Simulation summary

V₄WRu in Cmmm, (100)-oriented surface, 6.3 Å film / optB88-vdW / density of states N(E) averaged over approximately E_F ± 0.2 eV: 1.276 states/eV per atom
Ir8In in I4/mmm / r2SCAN+SOC / density of states N(E) averaged over approximately E_F ± 0.2 eV: 1.044 states/eV per atom
purple plague (AuAl₂) in Fm3̄m, (311)-oriented surface, 9.1 Å film / HSE / density of states N(E) averaged over approximately E_F ± 0.2 eV: 0.397 states/eV per atom
Ru₂NiCu₅ in P3m1 / GGA-PBEsol / density of states N(E) averaged over approximately E_F ± 0.2 eV: 0.839 states/eV per atom / G_VRH: 74.86 GPa / Young's modulus (Voigt–Reuss–Hill average): 200.5 GPa / elastic constant C11: 332.2 GPa / elastic constant C12: 187.5 GPa / elastic constant C13: 124.7 GPa
NpH2 in Fm-3m, (111) surface, 8.9 Å film / GGA-PBEsol (remark: not the ground state) / density of states N(E) averaged over approximately E_F ± 0.2 eV: 1.550 states/eV per atom / spin polarisation in the vicinity of the Fermi level: 81.56 % / max. atomic spin moment m_s: 3.024 μB
Ca2Pd6Ge3 in P-62m, (10-10) surface, 12.6 Å film / HSE / density of states N(E) averaged over approximately E_F ± 0.2 eV: 0.349 states/eV per atom
PtCuZn₃ in C2/c, (001)-oriented surface, 6.5 Å film / HSE / density of states N(E) averaged over approximately E_F ± 0.2 eV: 0.259 states/eV per atom
Ti₃SiC in Pnma, (001)-oriented surface, 17.6 Å film / r2SCAN+D3(BJ)-ATM / density of states N(E) averaged over approximately E_F ± 0.2 eV: 0.698 states/eV per atom
Ni3In4 in C2/m, (110) surface, 11.6 Å film / HISS / density of states N(E) averaged over approximately E_F ± 0.2 eV: 0.370 states/eV per atom
Pt₈Ag in P3̄1m, (0001)-oriented surface, 20.4 Å film / GGA-PBEsol / density of states N(E) averaged over approximately E_F ± 0.2 eV: 1.551 states/eV per atom
Ca₂Pd₄InSn in P3̄m1, (101̄0)-oriented surface, 7.9 Å film / AM05 (remark: doubtful) / density of states N(E) averaged over approximately E_F ± 0.2 eV: 0.480 states/eV per atom
TiTaNbIr in F-43m / r²SCAN / density of states N(E) averaged over approximately E_F ± 0.2 eV: 0.754 states/eV per atom / Fermi velocity averaged over the Fermi surface: 3.872 10⁵ m/s
Y₂Co₂Zn in Immm, (100)-oriented surface, 8.1 Å film / HISS / density of states N(E) averaged over approximately E_F ± 0.2 eV: 0.362 states/eV per atom
Nb₂V₃Al in P6₃/mmc, (101̄0)-oriented surface, 4.2 Å film / GGA-PBEsol / density of states N(E) averaged over approximately E_F ± 0.2 eV: 1.445 states/eV per atom
W₃Cr₂ in P4/mmm, (110)-oriented surface, 8.6 Å film / r²SCAN / density of states N(E) averaged over approximately E_F ± 0.2 eV: 0.878 states/eV per atom
theta-tantalum nitride / r2SCAN+rVV10 / density of states N(E) averaged over approximately E_F ± 0.2 eV: 0.029 states/eV per atom
Ta₂Co₂Al in P4/mbm, (100)-oriented surface, 13.6 Å film / GGA-PBEsol / density of states N(E) averaged over approximately E_F ± 0.2 eV: 0.764 states/eV per atom
Zr₂IrP in P2₁/m, (001)-oriented surface, 21.2 Å film / HSE / density of states N(E) averaged over approximately E_F ± 0.2 eV: 0.416 states/eV per atom
MgAu₅Cu₄ in P4/mmm, (110)-oriented surface, 9.0 Å film / HSE (remark: doubtful) / density of states N(E) averaged over approximately E_F ± 0.2 eV: 0.180 states/eV per atom
Ta₂Pd₃ in I4/mmm / r2SCAN+SOC / density of states N(E) averaged over approximately E_F ± 0.2 eV: 0.639 states/eV per atom
Heusler NbNi₂Ga, (110)-oriented surface, 8.4 Å film / MS1 / density of states N(E) averaged over approximately E_F ± 0.2 eV: 0.707 states/eV per atom
ordered Ba₀.₈Sr₀.₂Au in P4/mmm, (110)-oriented surface, 11.0 Å film / GGA-PBEsol / density of states N(E) averaged over approximately E_F ± 0.2 eV: 0.861 states/eV per atom
TiVPtSe₆ in Cm / HSE06+D3(BJ) (remark: doubtful: the run may have ended in a false, metastable or unconverged electronic or spin state) / density of states N(E) averaged over approximately E_F ± 0.2 eV: 0.187 states/eV per atom / spin polarisation in the vicinity of the Fermi level: 39.04 % / max. atomic spin moment m_s: 1.646 μB
CaHgSn, film with its surfaces parallel to the (101̄0) planes, about 8 Å thick, with Au for the outermost Hg / HSE / density of states N(E) averaged over approximately E_F ± 0.2 eV: 0.344 states/eV per atom
ZrAgAl, film with its surfaces parallel to the (001) planes, about 11 Å thick (on the ordered crystal's own axes), with Au for the outermost Ag / GAM / density of states N(E) averaged over approximately E_F ± 0.2 eV: 0.606 states/eV per atom
Pt₂PdNi₃ in P3m1, (112̄0)-oriented surface, 5.3 Å film / GGA-PBEsol / density of states N(E) averaged over approximately E_F ± 0.2 eV: 1.875 states/eV per atom / spin polarisation in the vicinity of the Fermi level: -63.89 % / max. atomic spin moment m_s: 0.952 μB
ZrMo₃C₂N₂ in C2/m / OFR2 / density of states N(E) averaged over approximately E_F ± 0.2 eV: 0.261 states/eV per atom
Fe₃Ir in Pmmn / optB88-vdW / density of states N(E) averaged over approximately E_F ± 0.2 eV: 1.239 states/eV per atom / max. atomic spin moment m_s: 0.002 μB
BaCo₂Ga₅ in Immm, (010)-oriented surface, 17.2 Å film / GGA-PBEsol / density of states N(E) averaged over approximately E_F ± 0.2 eV: 0.605 states/eV per atom
eta-AuSn₄ in Ccce, (010)-oriented surface, 11.7 Å film / SOGGA (remark: doubtful) / density of states N(E) averaged over approximately E_F ± 0.2 eV: 0.511 states/eV per atom
WFePt₂ in I4/mmm, (100)-oriented surface, 3.8 Å film / GGA-PBEsol / density of states N(E) averaged over approximately E_F ± 0.2 eV: 0.885 states/eV per atom / spin polarisation in the vicinity of the Fermi level: -13.99 % / max. atomic spin moment m_s: 2.660 μB
Pt4Ni3Sn in I4/mmm, (100) surface, 5.8 Å film / GGA-PBEsol / density of states N(E) averaged over approximately E_F ± 0.2 eV: 1.391 states/eV per atom / spin polarisation in the vicinity of the Fermi level: -40.02 % / max. atomic spin moment m_s: 0.563 μB